Compound, Symmetry, Case, Theory, Result
Heusler TiPd₂In, -, -, r²SCAN, density of states within about 0.2 eV of the Fermi energy 0.803 states/eV per atom; mean carrier speed at the Fermi energy 3.200 10⁵ m/s
bcc iron(110), "Im-3m, no. 229", film thickness 11.8 Å, r²SCAN, density of states within about 0.2 eV of the Fermi energy 0.926 states/eV per atom; spin polarisation of the electronic states near the Fermi level -71.28 %; largest on-site spin moment 2.951 μ_B; orbital moment m_orb of the most strongly magnetic element 0.039 μ_B